Computed values

At the r2SCAN level, rhombohedral YZnPO [R$\bar{3}$m, #166] (at 300 K) shows a median free path (heat carriers) of 70 nm, a median speed (heat carriers) of 3.2 km/s and a median lifetime (heat carriers) of 19 ps.
According to r²SCAN+rVV10, ZrOTe [P4/nmm] (at 300 K) has a median free path (heat carriers) of 57 nm, a median speed (heat carriers) of 2.7 km/s and a median lifetime (heat carriers) of 20 ps.